Simulation summary

BaPd2In5 [Immm]
functional: mBEEF
density of states within about 0.2 eV of the Fermi level: 0.315 states/eV per atom

In4IrSc5 [P4/mmm], (001) in-plane biaxial strain of +1%
functional: DFT-HSE06
density of states within about 0.2 eV of the Fermi level: 0.386 states/eV per atom

NiHf8 [I4/mmm]
functional: SOGGA
density of states within about 0.2 eV of the Fermi level: 1.505 states/eV per atom

In7Te [Fm-3m]
functional: DFT (LDA)
remark: doubtful: the k-mesh, or the interpolation on it, may be too coarse
density of states within about 0.2 eV of the Fermi level: 0.377 states/eV per atom

Zr5WZn2 [I4/mmm], on the lattice of Ti5WZn2
functional: DFT-r2SCAN
density of states within about 0.2 eV of the Fermi level: 0.794 states/eV per atom

Hf3Pt [Pm-3n]
functional: HISS
density of states within about 0.2 eV of the Fermi level: 0.851 states/eV per atom

AgCu4NiAl2 [Pm]
functional: DFT-r2SCAN
density of states within about 0.2 eV of the Fermi level: 0.338 states/eV per atom

La3S4 [Cmmm]
functional: DFT-PBEsol
density of states within about 0.2 eV of the Fermi level: 0.307 states/eV per atom
shear modulus (Hill average): 30.00 GPa
Young's modulus (Hill average): 76.52 GPa
Poisson's ratio (Hill average): 0.275
longitudinal speed of sound in a polycrystal: 4.584 km/s
transverse speed of sound in a polycrystal: 2.553 km/s

MoW3Nb [Fmm2], uniaxial strain ∥ [010]: +3%, transverse dimensions constant
functional: DFT-PBEsol
density of states within about 0.2 eV of the Fermi level: 0.462 states/eV per atom
uniaxial stress, positive in tension: 12.14 GPa

GeSe [P63/mmc], -1.2% biaxial strain in the (10-10) plane
functional: HISS
density of states within about 0.2 eV of the Fermi level: 0.025 states/eV per atom
energy relative to the unstrained cell: 2.331 meV/atom
mean in-plane stress, positive in tension: -1.419 GPa

AuAg3La2 [Pmm2]
functional: DFT-HSE06
density of states within about 0.2 eV of the Fermi level: 0.629 states/eV per atom

CoW2 [Cmcm]
functional: BLYP
density of states within about 0.2 eV of the Fermi level: 0.664 states/eV per atom